[r2SCAN+rVV10] NaBi3O8 [C2/m], (001) surface: surface energy = 0.93 J/m²
[a fit to the RPA's screening (on r2SCAN's bands)] double perovskite Ba2DyTaO6 [I4/m]: inverse range of the screening = 1.39 Å⁻¹
[DFT-r2SCAN] monoclinic Y4Hf6Ga2N5 [C2/m]: net moment = 0.00 μB per atom
[DFT-r2SCAN] TiTa6Fe6 [R-3m], (11-26) surface: surface energy = 2.84 J/m²